Simulation summary

## OH-terminated a-MoO3 (4.1 OH/nm²) as a model for molybdenum native oxide, reaction [C4H9S]* + HfCl4 → Cl* + [C4H9S]HfCl3 at a full inhibitor layer of butanethiol (bound by BuSH + OH* → C4H9S* + H2O; 4.1 per nm²), less one molecule per cell,, lateral cell area 1.46 nm², under 10 Pa of gas
transition-state theory on optB88-vdW//r2SCAN+rVV10 results
remark: not checked against measurements; no saddle was found; one patch of a glass that a learned potential made; the products lie above the transition state; with estimated vibrations
log10 of the net turnover frequency in s⁻¹ at 150 °C, neglecting competing reactions: -6.3
log10 of the net turnover frequency in s⁻¹ at 250 °C, neglecting competing reactions: -2.0
log10 of the net turnover frequency in s⁻¹ at 350 °C, neglecting competing reactions: -0.6

## He–La pair (neutral atoms, isolated), lowest-lying state found, measured from the free-atom dissociation limit
scalar-relativistic r2SCAN results
remark: not checked against measurements; r2SCAN's free La atom has a configuration that isn't the lowest in CCSD(T)
E_int at R = 1.2 Å: 13.92 eV
E_int at R = 1.3 Å: 9.732 eV
E_int at R = 1.4 Å: 6.766 eV
E_int at R = 1.5 Å: 4.661 eV
E_int at R = 1.6 Å: 3.179 eV
E_int at R = 1.8 Å: 1.447 eV

## gaseous BMe2(OtBu)
PBE0-D3(BJ) results
electric dipole moment: 1.43 D
orbital energy of the HOMO: -7.77 eV
calculated HOMO–LUMO gap: 7.54 eV
vibrational zero-point energy: 536.5 kJ/mol
standard molar entropy S°_m(298 K): 422 J/(mol K)
harmonic frequency of the mode with the highest IR intensity: 1382 cm⁻¹

## layered hexagonal (held flat) Al0.75Sc0.25N with Y on 16.7% of the cation sites, clamped to the wurtzite phase's (0001) plane at +2% biaxial strain, one quasi-random Al28Sc12Y8N48 cell
r2SCAN+rVV10 results
remark: not checked against measurements
unit-cell edge length a: 3.419 Å
c lattice parameter: 4.553 Å

## β-Si3N4(0001) terminated with 6.0 NH2 and 6.0 NH groups per nm², reaction N-H* + Si2H6 → N-SiH3* + SiH4 (first ligand exchange), 1.50 nm² slab cell
r2SCAN+rVV10 results
remark: this method missed its lab check on barriers
barrier height referenced to the adsorbed state: 1.32 eV
apparent barrier referenced to separated reactants: 0.99 eV
reverse activation barrier measured from the adsorbed final state: 1.90 eV
energetic span of the reaction path, desorption included (largest rise from any state to a later one): 1.32 eV

## dissociative electron capture by AlF2(NH2) in the gas phase giving AlF2 + NH2⁻
B2GP-PLYP-D3(BJ)//ωB97X-D3(BJ) results
remark: not checked against measurements
minimum energy thermochemically required for the reaction at 0 K: 3.92 eV

## tetragonal (P42/nmc) ZrO2 with Tm on 18.8% of the cation sites and compensating vacancies on 4.69% of the O sites, stress-free, one quasi-random Zr26Tm6O61 cell
r2SCAN+rVV10 results
remark: this method missed its lab check; nearer to cubic than to tetragonal
mean strain-clamped static permittivity, electronic plus ionic: 32.2
lowest principal clamped static permittivity ε^S: 30.0
intermediate principal clamped static permittivity ε^S: 32.3
largest principal static dielectric constant at fixed strain: 34.3

## amorphous SiO2 with 4.1 OH per nm², reaction FC6H4NH2 → C6H5FN* + H* (by N-H scission, opening one of the surface's Si-O bonds), 1.45 nm² cell, gas at 10 Pa
transition-state theory on HSE06-D3(BJ)//r2SCAN+rVV10 results
remark: r2SCAN+rVV10 missed its lab check on sticking probabilities; one patch of a glass that a learned potential made; the product can fall back, so it assumes a further step that takes 1 s; the slab has a lower form; with estimated vibrations
log10 of the net turnover frequency in s⁻¹ at 150 °C, neglecting competing reactions: -10.6
log10 of the net turnover frequency in s⁻¹ at 250 °C, neglecting competing reactions: -10.0
log10 of the net turnover frequency in s⁻¹ at 350 °C, neglecting competing reactions: -10.7
log10 of the net turnover frequency in s⁻¹ at 450 °C, neglecting competing reactions: -11.3

## an O vacancy with added S near the interface of amorphous Al2O3 on amorphous InGaZnO4, 0.4 Å into the amorphous Al2O3 from interface 2
HISS results
remark: one site in one model; not checked against measurements
binding energy of S relative to a free S atom (positive if bound), charge state 0 before and after binding: 4.24 eV

## clean W(110), ordered monolayer of the sulfonic acid C10H5F17O3S (R-SO3H → RSO3* + ½ H2, R = 1H,1H,2H,2H-perfluorodecyl), areal density 2.36 nm⁻², 1-molecule supercell
rev-vdW-DF2 results
remark: not checked against measurements
energy change per molecule on reaction of the gas with the uncoated surface (negative if energy is released): -3.01 eV
monolayer formation energy per unit area from the uncoated surface and the gas (negative if favourable): -7.1 eV/nm²
Φ_bare: 5.05 eV

## clean Mo(110), surface Mo atom (bonded to H and 10 Mo, and to 2 C of the adsorbate; 0.1 Å above the adsorbate-free surface's top heavy atom) beside intact adsorbed butanal, surface concentration Γ = 0.89 nm⁻²
PBEsol ΔSCF on r2SCAN+rVV10 geometries results
remark: its lab check passed, but had no case like this
Mo 3d5/2 core-level binding energy relative to E_F (calibrated against one experimental peak): 227.82 eV
Mo 3d5/2 core-level shift with respect to the substrate line: -0.08 eV

## aqueous half-reaction [Ir(NH3)(H2O)5]⁴⁺ + e⁻ ⇌ [Ir(NH3)(H2O)5]³⁺
ωB97M-V/SMD//B3LYP-D4 with no outer waters and a literature proton hydration energy results
remark: this method missed its lab check; the method's mean absolute error on like measurements is 0.49 V
standard electrode potential relative to the standard hydrogen electrode (SHE): 3.31 V

## InGaZnO4 with an amorphous structure, Ga atom (with a share of the trapped electrons; neighbours O at 1.89, 1.89 and 1.91 Å; nearest metal Zn at 2.40 Å; 2.42 Å from the defect) at an O vacancy holding one H (charge -1; as H on metal; the missing O was bonded to 2 Ga and 2 Zn; nearest metals Zn at 2.0 Å, Ga at 2.0 Å, Zn at 2.0 Å, Ga at 2.4 Å and Zn at 3.3 Å)
LAK ΔSCF on r2SCAN geometries results
remark: not checked against measurements; a learned potential made the glass; metals trap two of the electrons, and in HSE06 such forms are almost never as stable as charge +1; without the cell's charged background, about 0.2 eV higher per unit of positive charge
Ga 2p binding energy relative to the average for gallium in the defect-free film: -0.63 eV

## hydroxylated m-HfO2(-111) with 2.3 terminal and 2.3 bridging OH groups per nm², band of the bend of OH bonded to two Hf (the higher in wavenumber of 2 such; one mode per cell) at the reacting site after the step O-H* + SiMe2(NMe2)2 → O-SiMe2(NMe2)* + HNMe2, lateral cell size 1.3 nm²
rev-vdW-DF2 results
remark: such values missed their lab check in r2SCAN+rVV10; the product may have lower forms
band position (harmonic approximation): 929 cm⁻¹

## wurtzite AlN (space group P63mc), H(i)–Zn(Al) center, energetically preferred configuration in each charge state
HSE06 results
remark: not checked against measurements
(+/0) defect level above the top of the valence band: 0.09 eV
linear pressure coefficient of ε(+1/0) − E_VBM: -3 meV/GPa
pressure coefficient of the (+1/0) transition level relative to the conduction band, as depth below the CBM: 47 meV/GPa

## bare Rh(111), N atom (in C6H18N3Sn; bonded to 2 C and Sn, and to Rh of the surface; one of 2 alike) of reacted Sn(NMe2)4 (split into C6H18N3Sn (on Rh) and C2H6N (on Rh)), coverage 1.01 per nm²
r2SCAN on r2SCAN+rVV10 geometries results
remark: other products may be lower
Bader charge on N in the ground state: -1.17 e
Bader charge on core-ionised N, counting the hole's positive charge: -1.16 e
change in adsorbate Bader electron population from the ground state to the core-hole state (overestimates electron transfer): 0.73
max–min spread in initial-state N 1s chemical shifts among like atoms: 0.23 eV

## F-transfer step from adsorbed RuOF2 to the Ru(0001) surface, RuOF2* → RuOF* + F*
rev-vdW-DF2 results
ruthenium-fluorine distance in the activated complex (bond being broken): 2.99 Å
abs(ν_imag) at the TS, rigid slab: 74 cm⁻¹
q_Bader(ads) at the TS: -1.17 e
ZPE(TS) − ZPE(reactant state): -0.02 eV

## an As dangling bond (backed by one Al, one Ga and one In) near the interface of Al2O3 on As-terminated In0.5Ga0.5As(001), 1.1 Å into the In0.5Ga0.5As from interface 1, the upper As-terminated (001) face of In0.5Ga0.5As against Al2O3, total charge 0, reaction: among the atoms of As• + H2O, a step that breaks O-H and forms As-H
r2SCAN+rVV10 results
remark: one path at one site in one model; may include a change elsewhere in the stack; not checked against measurements
E_IS relative to neutral DB + H2O(g): -0.79 eV

## the gas-phase dissociative ionization e⁻ + GaCl2(dmp) → GaCl2⁺ + dmp + 2 e⁻, dmp: 3-dimethylaminopropyl
B2GP-PLYP-D3(BJ)//ωB97X-D3(BJ) results
remark: not checked against measurements
minimum energy thermochemically required for the reaction at 0 K: 12.37 eV

## Si(100)-(2×1):H with H–Si–Si–H dimers, O atom (in C3H7O; bonded to C, and to Si of the surface) of reacted acetone (turned into C3H7O (with H from the slab, on Si)), surface concentration Γ = 0.85 nm⁻²
HSE06 ΔSCF on r2SCAN+rVV10 geometries results
remark: other products may be lower
O 1s core-electron binding energy (CEBE) from the adsorbate-free substrate's vacuum level on a scale anchored to one measured line: 536.02 eV

## amorphous Al2O3 with 7.2×10¹⁴ OH/cm², reaction [C5HF6O2]* + Mo(CO)6 → [C5HF6O2]Mo(CO)5* + CO at a full inhibitor layer of hexafluoroacetylacetone (enol) (bound by Hhfac + OH* → C5HO2F6* + H2O; 2.7 per nm²), less one molecule per cell,, lateral cell area: 1.11 nm²
optB88-vdW//r2SCAN+rVV10 results
remark: not checked against measurements; one patch of a glass that a learned potential made; the slab has a lower form
transition-state energy referenced to the reactants at infinite separation: 1.09 eV
surface reaction barrier starting from the adsorbed state: 1.79 eV
ΔE_r for forming the adsorbed products from the non-interacting reactants: 1.03 eV
reaction energy from the separated reactants to the separated products: 1.04 eV

## interstitial O in amorphous In-Ga-Zn oxide (In:Ga:Zn = 2:1:3), at a site where it rests at charge 0 as a peroxide ion, with O bonded to Zn at 1.95 Å, Zn at 1.97 Å, Zn at 2.43 Å, and O bonded to Zn at 1.95 Å, In at 2.22 Å, Fermi level at the conduction band minimum, against ½O2
DD-PBE0 results
remark: a learned potential made the glass; not checked against measurements, and a related check on crystals missed; one site in one model
charged-state formation energy (q = 0): 0.87 eV
charged-state formation energy (q = -2): -1.26 eV

## clean (100) surface of TiN, reaction Ru(EtCp)2 → C14H17Ru* + H* (by C-H scission, on the surface's metal atoms; Ru(EtCp)2 = bis(ethylcyclopentadienyl)ruthenium) at a full inhibitor layer of N,N-dimethylaniline (bound by PhNMe2 → C8H10N* + ½ H2; 2.2 per nm²), less one molecule per cell,, lateral cell area: 1.78 nm²
optB88-vdW//r2SCAN+rVV10 results
remark: not checked against measurements; a higher saddle may lie on the way; an unconfirmed saddle; its electronic state is in doubt
transition-state energy referenced to the reactants at infinite separation: 1.14 eV
surface reaction barrier starting from the adsorbed state: 2.72 eV
change in transition-state energy on inhibition, inhibited minus uninhibited, most favourable site on each surface: 0.93 eV

## bare Cu(111) vs. a-Ta2O5 (4.7 OH/nm²), initial uptake of HfCl4 after the inhibitor bis(dimethylamino)dimethylsilane (100 Pa; a full layer wherever it stays), gas-phase precursor at a pressure of 10 Pa
transition-state theory on rev-vdW-DF2//r2SCAN+rVV10 (no better than guessing on published processes) results
remark: this method missed its lab check on sticking probabilities; first steps on ideal surfaces, not a film's selectivity; one patch of a glass that a learned potential made; the limits are for a further step that takes 1 s or no time; the slab has a lower form; this approach missed its lab check on selectivity
lower bound on log10(r_uptake on Cu(111) / r_uptake on Ta2O5) at 150 °C: 10.7
upper bound on log10 of the uptake-rate ratio, Cu(111) to Ta2O5, at 150 °C: 19.5

## amorphous indium gallium oxide with an atomic In:Ga ratio of 2:1, In atom (neighbours O at 2.15, 2.16, 2.22, 2.33, 2.38 and 2.63 Å; H at 1.82 Å; nearest metal Ga at 3.12 Å; 1.82 Å from the defect) at an O vacancy holding one H (charge +1; as H on metal; the missing O was bonded to 2 In and 1 Ga; nearest metals In at 2.0 Å, In at 2.1 Å, Ga at 2.8 Å, In at 3.1 Å and Ga at 3.2 Å)
HSE06 ΔSCF on r2SCAN geometries results
remark: not checked against measurements; a learned potential made the glass; includes a lasting rearrangement of the glass; without the cell's charged background, about 0.2 eV higher per unit of positive charge
In 3d binding energy relative to the average for indium in the defect-free film: -0.35 eV

## Si0.5Ge0.5(100)-(2×1) slab with every dimer atom bonded to a single H, etch step (*Ge)(*GeH)(*Si)SiH + F2(g) → (*Ge)(*Si)SiHF + *GeHF (F2 breaking the Si-Ge dimer bond), one Si at the site coordinated before the step to H at 1.49 Å, Si at 2.36 Å and Ge at 2.40 and 2.45 Å, 1.22 nm² simulation cell
r2SCAN+rVV10 results
remark: one random arrangement of the alloy
d_Si-F (new bond, product): 1.60 Å
d_Ge-F (new bond, product): 1.77 Å

## amorphous Al2O3 layer between (110)-oriented tungsten electrodes with an additional 6.2 oxygen atoms per square nanometre, model's only W atom bonded to seven W, two O and one Al in the electrode in a stack
PBEsol on r2SCAN geometries results
remark: atoms' shifts narrowly missed their lab check; one small model of the interface; the stack has a lower, rebuilt form
initial-state core-level binding-energy shift (CLS) of W 4f relative to the mean for the electrode's interior sites: 0.24 eV

## (10-10)-oriented 180° domain wall in MgS with the wurtzite structure, m-plane IDB*, -3% basal-plane biaxial strain
r2SCAN+rVV10 results
remark: this method missed its lab check
lattice expansion perpendicular to the wall plane: 7 pm

## gas-phase dissociative ionization e⁻ + GaMe2(GeH3) → GaMe2 + GeH3⁺ + 2 e⁻
B2GP-PLYP-D3(BJ)//ωB97X-D3(BJ) results
remark: not checked against measurements
minimum energy thermochemically required for the reaction at 0 K: 10.84 eV

## the intermediate in the aqueous cleavage of the Zn-O bond of Zn(OH)(H2O)2-OIn(OH)2(H2O) (a cluster model of an oxide of In, Ga, Zn or Sn, such as IGZO or ITO) by H2O2 (keeping its O-O bond), 3 further explicit waters, etchant at 1 mol/L, a path on which the metal first binds the new group; at this point: with the bond whole and a new group other than water on the metal
ωB97M-V/SMD//B3LYP-D4 results
Wiberg bond order between the central Zn and the leaving O: 0.12
intrinsic atomic orbital (IAO) charge on the Zn center: 1.56 e
leaving-oxygen IAO charge: -1.02 e

## first transition state in the aqueous cleavage of the As-O bond of As(OH)2-OAs(OH)2 (a cluster model of the native oxide of a III-V compound of As) by water, 3 further explicit waters, in pure water, associative path; at this point: As-O forms
ωB97M-V/SMD//B3LYP-D4 results
Wiberg bond order between the central As and the leaving O: 0.37
intrinsic atomic orbital (IAO) charge on the As center: 1.35 e
leaving-oxygen IAO charge: -0.75 e
As-O Wiberg bond order (forming bond): 0.05

## t-HfO2:Nd (P42/nmc) with 12.5% Nd on the cation sublattice and 3.12% charge-compensating V_O on the O sublattice, 0 GPa, Hf28Nd4O62 quasirandom supercell, single configuration
PBEsol results
remark: not checked against measurements; the tetragonal cell is distorted, and is tetragonal only on average; the cell is held, and may deform if free
direction-averaged optical permittivity: 5.09